LDA predicts that neutral antisite Au on the In sublattice (site 4 of 4) in Sn₂In₆Ag₃Au₅ (space group Pmm2) (periodic cell with 32 atoms) has a DOS within ~0.4 eV of EF of 0.337 states/eV per atom.
r2SCAN predicts that AlSc₂Y₃PN₅ (space group P1) (dopants close together) (remark: doubtful) has an E_int of the pair (< 0 for attraction) of -0.689 eV.
OFR2 gives Ni-site Cr in spinel Ni₂GeO₄ (substitution level 1/8) (remark: doubtful: the moment doesn't fit the electron count, so bands are partly filled on this k-mesh) a total spin magnetic moment of the cell of 16.16 μB and a maximum atom-resolved spin moment of 2.810 μB.
r2SCAN gives the ordered In₀.₆Al₀.₄P₀.₈As₀.₂(100) surface (space group C2) (13.6 Å thick layer) an electron affinity χ of 3.98 eV.
r2SCAN gives La3RhPt2In3 (space group P-62m) an a of 7.783 Å, a unit-cell parameter c of 4.087 Å, a mass per unit volume of 9.713 g/cm³, a mean nearest-neighbour (NN) spacing of 2.942 Å and a minimum nearest-neighbour distance of 2.779 Å.
PET-OMat-S (machine-learned potential) predicts that the PtLi₂H₆(111) surface (space group Fm3̄m) (3.8 Å thick layer) has a specific surface energy of 0.10 J m-2.
HSE06 predicts that Ca2Rh3Zn (space group R-3m) has a DOS within ~0.4 eV of EF of 0.421 states/eV per atom.
PET-OMat-S (machine-learned potential) predicts that the (110) surface of TaCo2Ga (space group Fm-3m) (8.3 Å film) has a specific surface energy of 1.91 J m-2.
PBEsol predicts that the ordered Mg₀.₂₅Cd₀.₇₅S₀.₇₅Se₀.₂₅(112̄0) surface (space group P3m1) (6.2 Å thick layer) has a specific surface energy of 0.44 J m-2.
r2SCAN gives the L21 AlCo₂Nb(110) surface (6.3 Å thick layer) a DOS within ~0.2 eV of EF of 0.616 states/eV per atom, a spin polarization around the Fermi energy of -16.35 % and a maximum atom-resolved spin moment of 1.066 μB.
PBE0 predicts that Zr-site Na (8-fold site) in Zr₃GeO₈ (space group I4̄2m) (substitution level 1/6) has a computed largest gap near EF of 3.118 eV, a computed occupied-unoccupied gap of 0.995 eV, a total spin magnetic moment of the cell of 3 μB and a maximum atom-resolved spin moment of 0.730 μB.
HSE06 predicts that the Co₄Mn(101) surface (space group I4/m) (8.7 Å thick layer) has a work function φ of 3.93 eV.